Simulation summary

Hf₀.₅Zr₀.₅O₂, tetragonal, S.G. P42/nmc, 6.25% of cation sites occupied by Ce, +1% biaxial strain relative to the polar phase's (111) plane, lowest-energy orientation for this phase, one Hf₁₅Zr₁₅Ce₂O₆₄ SQS cell by r2SCAN+rVV10 (remark: not checked against measurements) => shortest edge length of the pseudo-cubic unit cell 5.100 Å, second-longest pseudocubic lattice parameter 5.105 Å, long-axis lattice parameter of the pseudocubic cell 5.231 Å
Hf₀.₅Zr₀.₅O₂:La (Pca2₁, 6.25% cation-site substitution, 1.56% of O sites vacant for charge balance), -1% biaxial strain relative to the polar phase's (001) plane, lowest-energy orientation for this phase, one Hf₁₅Zr₁₅La₂O₆₃ SQS cell by r2SCAN+rVV10 (remark: not checked against measurements) => shortest edge length of the pseudo-cubic unit cell 5.015 Å, second-longest pseudocubic lattice parameter 5.143 Å, long-axis lattice parameter of the pseudocubic cell 5.228 Å
(Ga, Ta):Hf₀.₅Zr₀.₅O₂, antipolar orthorhombic Pbca, Ga/(all cations) = 6.25%, Ta/(all cations) = 6.25%, σ = 0, single SQS configuration, Hf₁₄Zr₁₄Ga₂Ta₂O₆₄ by LDA (remark: not checked against measurements) => shortest edge length of the pseudo-cubic unit cell 4.943 Å, second-longest pseudocubic lattice parameter 4.997 Å, long-axis lattice parameter of the pseudocubic cell 5.169 Å
monoclinic ZrO₂, space group P21/c, doped with magnesium (9.38% of cation sites) and containing 4.69% compensating oxygen vacancies, σ = 0, single SQS configuration, Zr₂₉Mg₃O₆₁ by PBEsol (remark: not checked against measurements) => shortest edge length of the pseudo-cubic unit cell 5.141 Å, second-longest pseudocubic lattice parameter 5.173 Å, long-axis lattice parameter of the pseudocubic cell 5.290 Å
Y,F-codoped t-Hf₀.₅Zr₀.₅O₂ (P42/nmc) with 6.25% Y on the cation sublattice and 3.12% F on the anion sublattice, σ = 0, single SQS configuration, Hf₁₅Zr₁₅Y₂O₆₂F₂ by r2SCAN+rVV10 (remark: not checked against measurements) => shortest edge length of the pseudo-cubic unit cell 5.085 Å, second-longest pseudocubic lattice parameter 5.094 Å, long-axis lattice parameter of the pseudocubic cell 5.199 Å
tetragonal (P42/nmc) HfO2 with Sr on 6.25% of the cation sites and compensating vacancies on 3.12% of the O sites, clamped to the polar phase's (111) plane at +2% biaxial strain, in its own lowest orientation, one quasi-random Hf30Sr2O62 cell by r2SCAN (remark: not checked against measurements; the tetragonal cell is distorted, and is tetragonal only on average) => shortest edge length of the pseudo-cubic unit cell 5.122 Å, second-longest pseudocubic lattice parameter 5.130 Å, long-axis lattice parameter of the pseudocubic cell 5.239 Å
nonpolar orthorhombic Pbcn HfO₂ co-doped with 3.12 cat.% La and 3.12 cat.% Al and charge-compensated by vacancies on 1.56% of the oxygen sites, σ = 0, single SQS configuration, Hf₃₀LaAlO₆₃ by r2SCAN (remark: not checked against measurements) => shortest edge length of the pseudo-cubic unit cell 4.916 Å, second-longest pseudocubic lattice parameter 5.213 Å, long-axis lattice parameter of the pseudocubic cell 5.701 Å
polar orthorhombic (Pca21) HfO2, clamped to the polar phase's (101) plane at 0% biaxial strain, in its own lowest orientation by LDA (remark: not checked against measurements) => shortest edge length of the pseudo-cubic unit cell 4.977 Å, second-longest pseudocubic lattice parameter 4.997 Å, long-axis lattice parameter of the pseudocubic cell 5.182 Å
calcium-doped tetragonal ZrO₂ (space group P42/nmc) with Ca on 3.12% of its cation sites and compensating vacancies on 1.56% of its O sites, σ = 0, single SQS configuration, Zr₃₁CaO₆₃ by LDA (remark: not checked against measurements) => shortest edge length of the pseudo-cubic unit cell 5.039 Å, second-longest pseudocubic lattice parameter 5.039 Å, long-axis lattice parameter of the pseudocubic cell 5.104 Å
Hf₀.₅Zr₀.₅O₂, tetragonal, S.G. P42/nmc, 6.25% of cation sites occupied by Ge, +3% biaxial strain relative to the polar phase's (111) plane, lowest-energy orientation for this phase, one Hf₁₅Zr₁₅Ge₂O₆₄ SQS cell by r2SCAN (remark: not checked against measurements; the tetragonal cell is distorted, and is tetragonal only on average) => shortest edge length of the pseudo-cubic unit cell 5.090 Å, second-longest pseudocubic lattice parameter 5.148 Å, long-axis lattice parameter of the pseudocubic cell 5.276 Å
zinc-doped tetragonal ZrO₂ (space group P42/nmc) with Zn on 3.12% of its cation sites and compensating vacancies on 1.56% of its O sites, -2% biaxial strain relative to the polar phase's (001) plane, lowest-energy orientation for this phase, one Zr₃₁ZnO₆₃ SQS cell by LDA (remark: not checked against measurements) => shortest edge length of the pseudo-cubic unit cell 4.913 Å, second-longest pseudocubic lattice parameter 5.101 Å, long-axis lattice parameter of the pseudocubic cell 5.122 Å
Hf₀.₅Zr₀.₅O₂:Lu,Ta (12.5 and 12.5 cat%, respectively) in the monoclinic P21/c phase, σ = 0, single SQS configuration, Hf₁₂Zr₁₂Lu₄Ta₄O₆₄ by PBEsol (remark: not checked against measurements) => shortest edge length of the pseudo-cubic unit cell 5.112 Å, second-longest pseudocubic lattice parameter 5.199 Å, long-axis lattice parameter of the pseudocubic cell 5.280 Å
polar o-phase of ZrO₂ (Pca2₁), +2% biaxial strain relative to the polar phase's (001) plane, lowest-energy orientation for this phase by LDA (remark: not checked against measurements) => shortest edge length of the pseudo-cubic unit cell 4.946 Å, second-longest pseudocubic lattice parameter 5.117 Å, long-axis lattice parameter of the pseudocubic cell 5.318 Å
antipolar orthorhombic (Pbca) HfO2 with Yb on 6.25% of the cation sites and compensating vacancies on 1.56% of the O sites, stress-free, one quasi-random Hf30Yb2O63 cell by PBEsol (remark: not checked against measurements) => shortest edge length of the pseudo-cubic unit cell 5.004 Å, second-longest pseudocubic lattice parameter 5.071 Å, long-axis lattice parameter of the pseudocubic cell 5.228 Å
Al,Sc-codoped t-Hf₀.₅Zr₀.₅O₂ (P42/nmc) with 3.12% Al and 3.12% Sc on the cation sublattice and 1.56% of O sites vacant for charge compensation, σ = 0, single SQS configuration, Hf₁₅Zr₁₅AlScO₆₃ by LDA (remark: not checked against measurements; the tetragonal cell is distorted, and is tetragonal only on average) => shortest edge length of the pseudo-cubic unit cell 5.012 Å, second-longest pseudocubic lattice parameter 5.024 Å, long-axis lattice parameter of the pseudocubic cell 5.097 Å
Nb-doped monoclinic Hf₀.₅Zr₀.₅O₂ (P21/c) with 12.5% of cation sites doped and charge-compensating cation vacancies on 3.12% of cation sites, σ = 0, single SQS configuration, Zr₁₄Hf₁₃Nb₄O₆₄ by LDA (remark: not checked against measurements) => shortest edge length of the pseudo-cubic unit cell 5.048 Å, second-longest pseudocubic lattice parameter 5.148 Å, long-axis lattice parameter of the pseudocubic cell 5.207 Å
magnesium-doped tetragonal HfO₂ (space group P42/nmc) with Mg on 3.12% of its cation sites and compensating vacancies on 1.56% of its O sites, +2% biaxial strain relative to the polar phase's (111) plane, lowest-energy orientation for this phase, one Hf₃₁MgO₆₃ SQS cell by PBEsol (remark: not checked against measurements; the tetragonal cell is distorted, and is tetragonal only on average) => shortest edge length of the pseudo-cubic unit cell 5.075 Å, second-longest pseudocubic lattice parameter 5.086 Å, long-axis lattice parameter of the pseudocubic cell 5.209 Å
monoclinic Hf₀.₅Zr₀.₅O₂, space group P21/c, doped with scandium (6.25% of cation sites) and containing 1.56% compensating oxygen vacancies, +2% biaxial strain relative to the polar phase's (111) plane, lowest-energy orientation for this phase, one Hf₁₅Zr₁₅Sc₂O₆₃ SQS cell by LDA (remark: not checked against measurements) => shortest edge length of the pseudo-cubic unit cell 4.906 Å, second-longest pseudocubic lattice parameter 5.061 Å, long-axis lattice parameter of the pseudocubic cell 5.271 Å
Gd,F-codoped t-HfO₂ (P42/nmc) with 3.12% Gd on the cation sublattice and 1.56% F on the anion sublattice, σ = 0, single SQS configuration, Hf₃₁GdO₆₃F by LDA (remark: not checked against measurements) => shortest edge length of the pseudo-cubic unit cell 5.017 Å, second-longest pseudocubic lattice parameter 5.017 Å, long-axis lattice parameter of the pseudocubic cell 5.112 Å
monoclinic (P21/c) HfO2 with Sn on 3.12% of the cation sites and uncompensated vacancies on 1.56% of the O sites, stress-free, one quasi-random Hf31SnO63 cell by r2SCAN (remark: not checked against measurements) => shortest edge length of the pseudo-cubic unit cell 5.102 Å, second-longest pseudocubic lattice parameter 5.188 Å, long-axis lattice parameter of the pseudocubic cell 5.293 Å
non-polar orthorhombic (Pbcn) Hf0.5Zr0.5O2 with Be on 3.12% of the cation sites and compensating vacancies on 1.56% of the O sites, stress-free, one quasi-random Zr16Hf15BeO63 cell by r2SCAN (remark: not checked against measurements) => shortest edge length of the pseudo-cubic unit cell 4.964 Å, second-longest pseudocubic lattice parameter 5.217 Å, long-axis lattice parameter of the pseudocubic cell 5.707 Å
tetragonal (P42/nmc) Hf0.5Zr0.5O2 with Ga on 6.25% of the cation sites and F on 3.12% of the anion sites, stress-free, one quasi-random Hf15Zr15Ga2O62F2 cell by r2SCAN+rVV10 (remark: not checked against measurements) => shortest edge length of the pseudo-cubic unit cell 5.061 Å, second-longest pseudocubic lattice parameter 5.065 Å, long-axis lattice parameter of the pseudocubic cell 5.205 Å
antipolar orthorhombic (Pbca) HfO2 with Ga on 12.5% of the cation sites and Ta on 12.5% of the cation sites, stress-free, one quasi-random Hf24Ga4Ta4O64 cell by LDA (remark: not checked against measurements) => shortest edge length of the pseudo-cubic unit cell 4.905 Å, second-longest pseudocubic lattice parameter 4.965 Å, long-axis lattice parameter of the pseudocubic cell 5.128 Å
La,Y-codoped m-Hf₀.₅Zr₀.₅O₂ (P21/c), 3.12% La and 3.12% Y per cation site, compensating V_O on 1.56% of O sites, σ = 0, single SQS configuration, Hf₁₅Zr₁₅LaYO₆₃ by PBEsol (remark: not checked against measurements) => shortest edge length of the pseudo-cubic unit cell 5.134 Å, second-longest pseudocubic lattice parameter 5.216 Å, long-axis lattice parameter of the pseudocubic cell 5.303 Å
centrosymmetric orthorhombic HfO₂ (space group Pbcn) with 6.25% of the cations replaced by Sn and 1.56% of the O sites left vacant without charge compensation, σ = 0, single SQS configuration, Hf₃₀Sn₂O₆₃ by r2SCAN+rVV10 (remark: not checked against measurements) => shortest edge length of the pseudo-cubic unit cell 4.901 Å, second-longest pseudocubic lattice parameter 5.199 Å, long-axis lattice parameter of the pseudocubic cell 5.701 Å
HfO₂, tetragonal, S.G. P42/nmc, 12.5% of cation sites occupied by Ce, -2% biaxial strain relative to the polar phase's (111) plane, lowest-energy orientation for this phase, one Hf₂₈Ce₄O₆₄ SQS cell by PBEsol (remark: not checked against measurements; the tetragonal cell is distorted, and is tetragonal only on average) => shortest edge length of the pseudo-cubic unit cell 5.133 Å, second-longest pseudocubic lattice parameter 5.141 Å, long-axis lattice parameter of the pseudocubic cell 5.260 Å
monoclinic (P21/c) ZrO2 with Ba on 3.12% of the cation sites and Ta on 6.25% of the cation sites, stress-free, one quasi-random Zr29Ta2BaO64 cell by PBEsol (remark: not checked against measurements) => shortest edge length of the pseudo-cubic unit cell 5.140 Å, second-longest pseudocubic lattice parameter 5.227 Å, long-axis lattice parameter of the pseudocubic cell 5.291 Å
Sr:HfO₂ in the antipolar Pbca phase, 3.12 cation% Sr, with compensating V_O on 1.56% of O sites, -3% biaxial strain relative to the polar phase's (111) plane, lowest-energy orientation for this phase, one Hf₃₁SrO₆₃ SQS cell by LDA (remark: not checked against measurements) => shortest edge length of the pseudo-cubic unit cell 4.909 Å, second-longest pseudocubic lattice parameter 4.980 Å, long-axis lattice parameter of the pseudocubic cell 5.128 Å
monoclinic (P21/c) ZrO2 with Pb on 9.38% of the cation sites and compensating vacancies on 4.69% of the O sites, stress-free, one quasi-random Zr29Pb3O61 cell by HSE06 (remark: not checked against measurements) => shortest edge length of the pseudo-cubic unit cell 5.125 Å, second-longest pseudocubic lattice parameter 5.253 Å, long-axis lattice parameter of the pseudocubic cell 5.342 Å
monoclinic polymorph of Hf₀.₅Zr₀.₅O₂ (space group P21/c), +3% biaxial strain relative to the polar phase's (111) plane, lowest-energy orientation for this phase, one Hf₁₆Zr₁₆O₆₄ SQS cell by LDA (remark: not checked against measurements) => shortest edge length of the pseudo-cubic unit cell 4.926 Å, second-longest pseudocubic lattice parameter 5.085 Å, long-axis lattice parameter of the pseudocubic cell 5.303 Å
monoclinic Hf₀.₅Zr₀.₅O₂, space group P21/c, doped with lutetium (6.25% of cation sites) and containing 1.56% compensating oxygen vacancies, -2% biaxial strain relative to the polar phase's (001) plane, lowest-energy orientation for this phase, one Hf₁₅Zr₁₅Lu₂O₆₃ SQS cell by r2SCAN (remark: not checked against measurements) => shortest edge length of the pseudo-cubic unit cell 4.960 Å, second-longest pseudocubic lattice parameter 5.166 Å, long-axis lattice parameter of the pseudocubic cell 5.398 Å
tetragonal (P42/nmc) HfO₂ with Zr on 75% of the cation sites, the dopants occupying adjacent cation planes in turn, normal to the b axis of the polar phase, σ = 0, Zr₂₄Hf₈O₆₄ supercell by r2SCAN+rVV10 => shortest edge length of the pseudo-cubic unit cell 5.073 Å, second-longest pseudocubic lattice parameter 5.073 Å, long-axis lattice parameter of the pseudocubic cell 5.195 Å